First-principles data

HfZrO4 in Pc, nitrogen interstitial (N_{i}), polar orthorhombic phase, Hf and Zr in alternate (001) planes, charge +2, spin 1/2, about C1 symmetry, nucleus: O with 2 Zr at 2.06 to 2.18 Å and 1 Hf at 2.09 Å, 2.49 Å from the atom with the most spin by HSE06 → principal ¹⁷O hyperfine value (smallest in size) -2.67 MHz, principal ¹⁷O hyperfine value (middle in size) -2.99 MHz, principal ¹⁷O hyperfine value (largest in size) -12.4 MHz, core-polarization part of the isotropic ¹⁷O hyperfine coupling 2.45 MHz
monoclinic HfO2 in P21/c, Ni on Hf's site, charge +1, spin 1/2, about C1 symmetry, nucleus: O with 3 Hf at 2.03 to 2.16 Å, 3.01 Å from the atom with the most spin by HSE06 (remark: a lower, rearranged state exists; the ground state is unsure) → principal ¹⁷O hyperfine value (smallest in size) 0.35 MHz, principal ¹⁷O hyperfine value (middle in size) 0.56 MHz, principal ¹⁷O hyperfine value (largest in size) -9.62 MHz, core-polarization part of the isotropic ¹⁷O hyperfine coupling 2.67 MHz
InGaZnO4 in P2/m, oxygen self-interstitial (O_{i}), Ga and Zn ordered in rows, charge -1, spin 1/2, about Cs symmetry, nucleus: O with 1 Ga at 1.92 Å, 2 Zn at 1.95 to 1.96 Å and 1 O at 2.08 Å, part of the defect and with the most spin by HSE06 (remark: this charge is never the stable one; the state is in doubt) → principal ¹⁷O hyperfine value (smallest in size) 19.5 MHz, principal ¹⁷O hyperfine value (middle in size) 20.2 MHz, principal ¹⁷O hyperfine value (largest in size) -225 MHz, core-polarization part of the isotropic ¹⁷O hyperfine coupling 70.6 MHz
Si2N2O in Cmc21, Cu on Si's site, charge +1, spin 2, about C1 symmetry, nucleus: O with 1 Si at 1.61 Å and 1 Cu at 1.78 Å, 1.78 Å from the atom with the most spin by HSE06 → principal ¹⁷O hyperfine value (smallest in size) -0.45 MHz, principal ¹⁷O hyperfine value (middle in size) -12.8 MHz, principal ¹⁷O hyperfine value (largest in size) -18.8 MHz, core-polarization part of the isotropic ¹⁷O hyperfine coupling 8.49 MHz